First-principles data

According to r²SCAN+rVV10, TlGe2SbSe6 [P1] (remark: without LO-TO splitting) has a top optical phonon of 303 cm⁻¹.